compound  system  theory  remark  ¹¹⁵In quadrupolar coupling constant C_Q [MHz]
low-density amorphous InGaZnO$_{4}$ (5.53 g/cm³)  In atom (bonded to 6 O; 3.02 Å from the defect) at interstitial H (charge -1; as a hydroxyl; nearest metals Zn at 2.3 Å, In at 2.5 Å, In at 2.6 Å, In at 3.0 Å and Ga at 3.5 Å)  LAK on r²SCAN geometries  such values missed their lab check, which had only other elements; a learned potential made the glass; metals trap two of the electrons, and in HSE06 such forms are almost never as stable as charge +1; includes a lasting rearrangement of the glass  140